DFT results

A neutral O vacancy in Ba3Sc2MoO9 in P-3m1 (O-rich) was studied in DFT-r2SCAN, where its formation enthalpy equals 4.75 eV.
PbIn8Ga16Al6SiO48 in C2 (spin-unpolarized) was studied in r²SCANh, where its calculated band gap equals 2.04 eV.
Within DFT-r2SCAN, Er2FeGa8 in P4/mmm is found to have a modulus of rigidity of 54 GPa and a modulus of elasticity of 132 GPa.
MgPtIn(111) surface in F-43m was studied in RPBE (remark: on the Mg side of (111), O next to Mg, H to Pt), where its dissociation barrier of adsorbed H2O (RPBE) equals 0.46 eV, its ETS for H2O dissociation in RPBE equals -0.07 eV and its RPBE dissociative adsorption energy of H2O (adjacent fragments) equals -0.56 eV.